Computed values

Crystal; Case; Method; Remark; Zr 3d chemical shift with respect to ZrF4 vapour (solid's binding energy from the Fermi level, vapour's from the vacuum level) [eV]
TiN(001)–amorphous ZrO2–TiN(001) junction; "Zr atom (bonded to 6 O at 2.03 to 2.42 Å and 1 N at 2.32 Å; 2.5 Å into the amorphous ZrO2 from the electrode's outer plane) in a stack"; PBEsol ΔSCF on r2SCAN geometries; "atoms' shifts narrowly missed their lab check; one small model of the interface; the stack has a lower, rebuilt form; a final state screened by an electron from the metal, up to 1 eV under the poorly screened one; the oxide's binding energies are probably too high"; -9.03